Calculated properties

## InPd (space group Cmcm)
r2SCAN results
reflectance (λ = 450 nm): 45 %
reflectance (λ = 550 nm): 56 %
reflectance (λ = 633 nm): 75 %
reflectance (λ = 650 nm): 77 %

## As2TeSe6 (space group C2/m)
r2SCAN+rVV10 results
reflectance (λ = 450 nm): 51 %
reflectance (λ = 550 nm): 48 %
reflectance (λ = 633 nm): 42 %
reflectance (λ = 650 nm): 41 %